Simulation summary

monoclinic Zr6C3O2 [#12], neutral missing Zr atom (v_Zr) (site 2 of 2), 33-atom cell, μi = μi(pure element) / SevenNet-0 (machine-learned potential) / formation energy E_f 3.6 eV
SbAsTe3 [Pnma], I substituting for Te (next to 1 As and 2 Sb), 1 in 24 / r2SCAN+D3(BJ) / calculated largest energy gap near the Fermi level 0.259 eV / calculated occupied-unoccupied gap 0.000 eV
(010)-oriented monoclinic MgMnF4 surface [#15], 10.8 Å thick film / hybrid DFT (HSE06) / calculated band-gap energy 5.2 eV
tetragonal Mg2Ga5 [#139], substitutional Cu on the Mg site (Cu_Mg), on 1 of 12 sublattice sites / DFT (r2SCAN) / unit cell dimension a 8.533 Å / c-axis length 7.056 Å / mean dopant–neighbour distance over the 10 closest atoms 2.805 Å / ΔV_atom/V_atom -1.005 %